{"compound": "Ba2CuO2I2", "space_group": "I4/mmm", "method": "r2SCAN+rVV10", "ab-plane effective electron mass [m_e]": 0.66}
{"compound": "Al2SnO5", "space_group": "Cmcm", "method": "DFT (r2SCAN)", "single-crystal elastic constant C11 [GPa]": 299, "single-crystal elastic constant C12 [GPa]": 131, "single-crystal elastic constant C13 [GPa]": 153, "single-crystal elastic constant C22 [GPa]": 334, "single-crystal elastic constant C23 [GPa]": 111, "single-crystal elastic constant C33 [GPa]": 265}